First-principles data

1. 4H-SiC, (B<sub>Si</sub> + Al<sub>Si</sub>) complex, 4H polytype, charge -1, spin 1/2, on the hexagonal site of Si and the quasi-cubic site of Si, about Cs symmetry, nucleus: C with 3 Si at 1.86 Å, with the most spin: PBEsol on HSE06 geometries isotropic ¹³C hyperfine coupling a 62.4 MHz, axial ¹³C hyperfine coupling b (A∥ = a + 2b) 44.1 MHz, net spin on the atom (in its Voronoi cell) 0.494 electrons